{"formula": "Mn3FeZnAl3", "sg": "P4mm", "case": "(001) slab, slab: large", "xc": "learned potential, on a structure that it relaxed and DFT didn't", "MLIP adsorption energy of H (MLIP-relaxed structure, no DFT relaxation) [eV]": -0.38, "MLIP adsorption energy of N (MLIP-relaxed structure, no DFT relaxation) [eV]": -1.52, "ΔΔE_ads(H − N) with both relaxation and energies from a machine-learning interatomic potential and no DFT relaxation [eV]": 1.14}
{"formula": "rutile NbO2", "case": "(100) slab, slab: large", "xc": "learned potential, on a structure that it relaxed and DFT didn't", "MLIP adsorption energy of H (MLIP-relaxed structure, no DFT relaxation) [eV]": 0.56}
{"formula": "NiFe8Te8", "sg": "Cmm2", "case": "(001) slab, slab: large", "xc": "learned potential, on a structure that it relaxed and DFT didn't", "MLIP adsorption energy of H (MLIP-relaxed structure, no DFT relaxation) [eV]": 0.34, "CO adsorption energy from a machine learning potential (structure relaxed with that potential, not DFT) [eV]": -0.70, "machine-learning force field (MLFF) ΔE_ads(H) − ΔE_ads(CO) after MLFF relaxation with no DFT refinement [eV]": 1.04}
{"formula": "Ga2SiO5", "sg": "Pnnm", "case": "(110) slab, slab: large", "xc": "learned potential, on a structure that it relaxed and DFT didn't", "MLIP adsorption energy of H (MLIP-relaxed structure, no DFT relaxation) [eV]": 1.02}
{"formula": "Ni3Al2", "sg": "I4/mmm", "case": "(110) slab", "xc": "learned potential, on a structure that it relaxed and DFT didn't", "MLIP adsorption energy of H (MLIP-relaxed structure, no DFT relaxation) [eV]": -0.49, "OH adsorption energy from a machine learning potential (structure relaxed with that potential, not DFT) [eV]": -0.64, "machine-learning force field (MLFF) ΔE_ads(H) − ΔE_ads(OH) after MLFF relaxation with no DFT refinement [eV]": 0.15}
{"formula": "Y4Rh3Pt9", "sg": "Pm-3m", "case": "(111) surface", "xc": "learned potential, on a structure that it relaxed and DFT didn't", "MLIP adsorption energy of H (MLIP-relaxed structure, no DFT relaxation) [eV]": -0.80}